According to DFT (PBE), trigonal NbSiC$_2$ [P3m1] (remark: doubtful: it includes the strain energy of another functional's geometry) has a formation energy of 0.01 eV per atom.
According to DFT (PBEsol), hexagonal Mg$_2$MoN$_2$F [P-6m2] has a formation energy of -1.24 eV per atom.
According to MACE-MPA-0 (machine-learned potential), triclinic ScInSiGeO$_7$ [P1] has a formation energy of -2.55 eV per atom.
According to SevenNet-l3i5 (machine-learned potential), orthorhombic LiNbSO [Imm2] has a formation energy of -1.60 eV per atom.